Crystal, Space group, Theory, Second-order elastic constant C33 [GPa], Second-order elastic constant C44 [GPa], Poisson's ratio (Hill)
Hf2TiS4Se2, #164, r²SCAN+rVV10, 38.07, 11.24, 0.217